We ran r2SCAN on Cl trapped at a vacancy of Ir in IrO2 (P42/mnm) (Cl next to 4 O) and found that its Bader charge of Cl is 0.61 e and its Bader volume of Cl is 13.3 Å³.

When a Cl atom (bonded to Hf, and to Ru of the surface; one of 2 alike) of intact adsorbed HfCp2Cl2 on adsorbate-free Ru(0001) (coverage 0.99 per nm²) is calculated with r2SCAN on r2SCAN+rVV10 geometries (remark: partly dissociated, with a bond stretched by over 18%), the Bader charge of Cl (ground state) is -0.61 e, the Bader charge of Cl (with the core hole, counting its charge) is -0.05 e, the adsorbate's gain of Bader electrons with the core hole (which overstates the charge transfer) is 0.65 and the range of the initial-state Cl 2p3/2 shifts over the like atoms (highest less lowest) is 0.12 eV.

When a Cl atom (bonded to 3 Co of the surface) of adsorbed atomic Cl on adsorbate-free Co(0001) (coverage 1.19 per nm²) is calculated with r2SCAN on r2SCAN+rVV10 geometries, the Bader charge of Cl (ground state) is -0.54 e, the Bader charge of Cl (with the core hole, counting its charge) is -0.05 e and the adsorbate's gain of Bader electrons with the core hole (which overstates the charge transfer) is 0.50.

When a Cl atom (in Cl2HSi; bonded to Si) of reacted SiHCl3 (split into Cl2HSi (on Al and N) and Cl (on Al)) on clean AlN(10-10) (coverage 1.08 per nm²) is calculated with r2SCAN on r2SCAN+rVV10 geometries (remark: other products may be lower), the Bader charge of Cl (ground state) is -0.75 e, the Bader charge of Cl (with the core hole, counting its charge) is 0.01 e and the adsorbate's gain of Bader electrons with the core hole (which overstates the charge transfer) is 0.18.

We ran r2SCAN on r2SCAN+rVV10 geometries on a Cl atom (in a molecule with no bond to the surface; bonded to Cl; accepting an H bond from N) of intact adsorbed Cl2 on (0001)-oriented β-Si<sub>3</sub>N<sub>4</sub> with surface concentrations of 6.0 × 10¹⁴ NH<sub>2</sub>/cm² and 6.0 × 10¹⁴ NH/cm² (coverage 0.67 per nm²) and found that its Bader charge of Cl (ground state) is -0.04 e.

We ran r2SCAN on r2SCAN+rVV10 geometries on a Cl atom (bonded to O of the surface) of reacted Cl2 (split into Cl (on Hf) and Cl (on O)) on clean (001)-oriented monoclinic HfO<sub>2</sub> surface (coverage 0.95 per nm²) (remark: the surface is metastable, as it has a lower form; other products may be lower; less sure, as electrons probably drifted into a level that the hole pulls down) and found that its Bader charge of Cl (with the core hole, counting its charge) is 0.54 e and its adsorbate's gain of Bader electrons with the core hole (which overstates the charge transfer) is 0.61.

We ran r2SCAN on r2SCAN+rVV10 geometries on a Cl atom (bonded to Al) of intact adsorbed AlCl3 on hydroxylated wurtzite ZnO(0001), with 5.6 bridging OH per nm² (coverage 0.92 per nm²) (remark: the slab has an unscreened polarization field; partly dissociated, with a bond stretched by over 18%; at best metastable, as a reacted form is lower; a bond of the surface opens) and found that its Bader charge of Cl (ground state) is -0.82 e, its Bader charge of Cl (with the core hole, counting its charge) is 0.02 e and its adsorbate's gain of Bader electrons with the core hole (which overstates the charge transfer) is 0.17.